Computed values

Crystal & Space group & System & Functional & Remark & Result & measured \\
\hline
tetragonal Ni$_2$PtCo & I-4m2 & (100) surface, 3.6 Å thick film & HISS & doubtful: the cells may be in different spin or electronic states, so their differences needn't come from the stated change & average DOS within approximately ±0.2 eV of the Fermi level 0.325 states/eV per atom; spin polarization ratio near the Fermi energy -30.70 %; largest single-site spin moment (m$_{max}$) 2.505 Bohr magnetons & - \\
monoclinic Cr$_2$Zr$_2$HfN$_5$ & C2/m & (001) surface, 9.8 Å thick film & r2SCAN & doubtful & surface energy 1.62 J m⁻² & - \\
cubic SnNi$_2$Ti & Fm-3m & - & HSE06 & - & calculated VBM–CBM gap 0.00 eV & band gap 0 eV (Heusler, a metal, no gap) \\
stannite ZnCu$_2$GeSe$_4$ & - & iron at the zinc position, substitution level 1/4 & PBEsol+SOC & - & net μ$_{spin}$ per cell 3.951 Bohr magnetons; largest single-site spin moment (m$_{max}$) 3.104 Bohr magnetons; maximum absolute site-resolved orbital moment m$_{orb}$ 0.063 Bohr magnetons & - \\
monoclinic IrCoSb$_2$P$_2$ & Pc & - & HSE06 & - & formation enthalpy -0.50 eV/atom & - \\
trigonal Rh$_3$Mn$_2$Sb & P-3m1 & (10-10) surface, 11.3 Å thick film & PBEsol & - & mean nearest-neighbor separation 2.535 Å; geometric slab thickness excluding atomic radii 9.867 Å; minimum nearest-neighbour distance 2.403 Å & - \\
orthorhombic Al$_2$CoFe & Pmma & gallium at the aluminum position (next to 2 Co and 6 Fe), substitution level 1/16 & vdW-DF2 & doubtful: the result may owe much to the strain of another method's geometry & net μ$_{spin}$ per cell 3.291 Bohr magnetons; largest single-site spin moment (m$_{max}$) 1.100 Bohr magnetons & - \\
trigonal PdZrSi & P31m & gallium at the silicon position (next to 6 Pd and 3 Zr), substitution level 1/9 & HSEsol & - & average DOS within approximately ±0.4 eV of the Fermi level 0.358 states/eV per atom & - \\
monoclinic ZnNa$_2$GeO$_4$ & Pc & - & HSE06 & - & calculated maximum bandgap in the neighbourhood of the Fermi energy 4.557 eV; calculated HOMO-LUMO energy gap ΔE$_{HL}$ 4.557 eV & - \\
orthorhombic WNbTa$_2$S$_8$ & Pmm2 & neutral tungsten on the tantalum site (site 2 of 2), vs. pure elements, 24 atoms/cell & optB88-vdW & doubtful: it includes the strain energy of another functional's geometry & formation energy E$_f$ 0.72 eV & - \\
trigonal In$_6$NP$_5$ & P3m1 & silicon at the nitrogen position, substitution level 1/4 & HSE06 & - & energy of substitution -0.35 eV & - \\
Cd2ZnWO6 & P21/c & (010) surface, 11.0 Å film & r2SCAN & - & IP 6.91 eV & - \\